When a two-dimensional crystal of OSn (+1% uniaxial strain along a shortest lattice vector) is calculated with DFT (r2SCAN), the E_vac − E_CBM is 2.36 eV.